DD-PBE0 on HSE06 geometries predicts that the vacancy-B pair (V_N–B_Al) in aluminum nitride (charge 0, spin 1/2, about Cs symmetry, nucleus: Al with 4 N at 1.88 to 1.94 Å, 3.01 Å from the atom with the most spin) has an e²qQ/h of ²⁷Al of 3.10 MHz and a spin-up minus spin-down electron count in the atom's Voronoi cell of 0.009 electrons.

r2SCAN on HSE06 geometries gives the Si-Ca pair (Si_Al–Ca_Al) in alpha-alumina (charge +1, spin 1/2, about C1 symmetry, nucleus: Al with 6 O at 1.80 to 2.18 Å, 2.18 Å from the atom with the most spin) an e²qQ/h of ²⁷Al of -6.79 MHz and a spin-up minus spin-down electron count in the atom's Voronoi cell of -0.005 electrons.

r2SCAN on HSE06 geometries gives the Y-Al pair (Y_La–Al_La) in A-type lanthanum oxide (charge +1, spin 1/2, about C1 symmetry, nucleus: Al with 4 O at 1.80 to 1.81 Å, part of the defect, 3.58 Å from the atom with the most spin) (remark: a lower, rearranged state exists) an e²qQ/h of ²⁷Al of 8.06 MHz and a spin-up minus spin-down electron count in the atom's Voronoi cell of -0.001 electrons.

DD-PBE0 on HSE06 geometries predicts that the S-Al pair (S_O–Al_Hf) in monoclinic hafnium oxide (charge 0, spin 1/2, on the O site with 3 Hf at a mean 2.08 Å, about C1 symmetry, nucleus: Al with 4 O at 1.76 to 2.09 Å and 1 S at 2.25 Å, part of the defect, 2.25 Å from the atom with the most spin) (remark: this charge is never the stable one) has an e²qQ/h of ²⁷Al of -7.45 MHz and a spin-up minus spin-down electron count in the atom's Voronoi cell of -0.003 electrons.

DD-PBE0 on HSE06 geometries gives the Be-Al pair (Be_Si–Al_Si) in 4H-silicon carbide (4H polytype, charge 0, spin 1/2, on the hexagonal site of Si and the quasi-cubic site of Si, about Cs symmetry, nucleus: Al with 4 C at 1.95 to 2.08 Å, part of the defect, 4.46 Å from the atom with the most spin) (remark: the ground state is unsure; may be spin-contaminated) an e²qQ/h of ²⁷Al of 10.6 MHz and a spin-up minus spin-down electron count in the atom's Voronoi cell of -0.011 electrons.

DD-PBE0 on HSE06 geometries predicts that the Ti-Al pair (Ti_Hf–Al_Zr) in HZO [Pc, #7] (polar orthorhombic phase, Hf and Zr in alternate (001) planes, charge 0, spin 1/2, about C1 symmetry, nucleus: Al with 6 O at 1.92 to 1.98 Å, part of the defect, 1.97 Å from the atom with the most spin) (remark: a lower, rearranged state exists) has an e²qQ/h of ²⁷Al of 3.36 MHz and a spin-up minus spin-down electron count in the atom's Voronoi cell of -0.008 electrons.